First-principles data

Mo in No. 229, ordered Ga-for-Mo substitution (1 per 16 Mo sites), Mo15Ga (Pm-3m), neutral cell, [100] uniaxial tension with lateral and shear stresses relaxed / r2SCAN / ε_trans (⊥ load, ⊥ [010]) at ε_axial = +15% -4.5 % / ε_trans (⊥ load, ⊥ [010]) at ε_axial = +17.5% -5.7 %